DFT results

Calculations on CaMnTe2 (space group P-4m2) with r2SCAN yield a bulk modulus of 33 GPa. Calculations on tetragonal ordered MgSn$_{0.5}$Si$_{0.5}$P$_2$ (space group I$\bar{4}$) with AMSET without the carriers' screening of phonons (r2SCAN's bands fitted to HSE06's, with spin-orbit coupling) yield a mobility of holes at 900 K by AMSET of 9 cm²/(V s), a peak power factor with holes at 900 K by AMSET of 24.5 μW/(cm K²), a Seebeck coefficient with 10¹⁹ holes per cm³ at 900 K by AMSET of 556 μV/K, a peak figure of merit with holes at 900 K for an assumed lattice of 1.26, a mobility of holes at 900 K by AMSET along the second-best axis of 8 cm²/(V s) and a rate at which polar phonons scatter holes in the pure crystal at 900 K of 157.9 per ps. With r2SCAN, from the Fermi surface, we obtain for NaSr4Ge3 (space group I4/mcm) a mean plasma frequency of 1.63 eV. Calculations on Sc2InO (space group Cmcm) with r2SCAN yield a density of 5.23 g/cm³, an energy above competing phases of 31 meV/atom and a states at Fermi level of 0.41 per eV per atom. Calculations on orthorhombic Ca$_2$BN (space group Pnma) (temperature: 300, grain: 20) with Boltzmann equation in r2SCAN+rVV10 (remark: without scattering by electrons; metallic, and in good metals electrons carry most of the heat; the lattice part leaves out scattering by electrons, so may be too high) yield a mean lattice thermal conductivity at 300 K by the Boltzmann equation in r2SCAN of 3.24 W/(m K), a lattice thermal conductivity in its worst direction at 300 K by the Boltzmann equation in r2SCAN of 1.54 W/(m K), a ratio of the best direction's lattice thermal conductivity to the worst's at 300 K by the Boltzmann equation in r2SCAN of 3.60 and a mean lattice thermal conductivity in r2SCAN at 300 K in grains of 20 nm of 1.89 W/(m K). With strained cells' levels (r2SCAN, without spin-orbit coupling), we obtain for triclinic Bi$_3$Mo$_2$SbO$_{12}$ (space group P1) an electrons' deformation potential of 2.4 eV. With r2SCAN+rVV10, we obtain for Sc5GeS5 (space group C2/m) an energy of formation of -2.00 eV per atom. Calculations on triclinic Cu$_3$ZnV$_4$O$_{14}$ (space group P1) (temperature: 300) with Boltzmann equation in PET-OMat, on a structure that the potential relaxed and DFT didn't (remark: without scattering by spins) yield a mean lattice thermal conductivity at 300 K by the Boltzmann equation in a learned potential of 1.31 W/(m K), a lattice thermal conductivity in its best direction at 300 K by the Boltzmann equation in a learned potential of 1.69 W/(m K), a lattice thermal conductivity in its worst direction at 300 K by the Boltzmann equation in a learned potential of 0.73 W/(m K), a ratio of the best direction's lattice thermal conductivity to the worst's at 300 K by the Boltzmann equation in a learned potential of 2.30, a mean lattice thermal conductivity with one isotope of each element at 300 K by the Boltzmann equation in a learned potential of 1.31 W/(m K) and a lattice thermal conductivity along a at 300 K by the Boltzmann equation in a learned potential of 1.28 W/(m K). Calculations on monoclinic LaMg$_3$Ir (space group P2$_1$/m) with r2SCAN yield an energy of formation of -0.37 eV per atom. Calculations on MoTeSe (space group P-3m1) with HSE06 yield a calculated least direct gap of 1.67 eV. Calculations on monoclinic Sc$_5$As$_2$ (space group C2/c) with r2SCAN yield an energy of formation of -0.91 eV per atom. Calculations on NdPd2Sn2 (space group P4/nmm) with r2SCAN yield a density of 8.89 g/cm³, an energy above competing phases of -15 meV/atom and a states at Fermi level of 0.48 per eV per atom.